Calculated properties

amorphous InGaZnO4, In atom (neighbours O at 2.00, 2.11, 2.17, 2.24 and 2.25 Å; nearest metal Ga at 3.09 Å; 2.81 Å from the defect) at interstitial H (charge +1; as a hydroxyl; nearest metals Zn at 2.4 Å, Ga at 2.5 Å, In at 2.8 Å, In at 2.9 Å and Zn at 2.9 Å) / LAK ΔSCF on r2SCAN geometries (remark: not checked against measurements; a learned potential made the glass; includes a lasting rearrangement of the glass; without the cell's charged background, about 0.2 eV higher per unit of positive charge) / In 3d core-level shift (CLS) from the mean In binding energy in the pristine film 0.22 eV